formula & symmetry & case & theory & remark & result \\
\hline
Y5NiAu4 & P4/mmm & (110) surface, 7.5 Å film & r2SCAN+rVV10 & doubtful: it includes the strain energy of another functional's geometry & surface energy 1.29 J/m² \\
Ti3Se2 & I4/mmm & sheet, 2 layers & mBEEF & - & workfunction 4.44 eV \\